First-principles data

With r2SCAN, we obtain for HfVO4 (space group Cmmm, orthorhombic) a density ρ of 7.27 g/cm^3, a decomposition energy (negative if stable) of 98 meV per atom and a cohesive energy of the solid of 6.86 eV atom⁻¹.
Calculations on Gd2ZrO5 (space group P21/c, monoclinic) with HSE06 yield a computed VBM–CBM gap of 5.53 eV.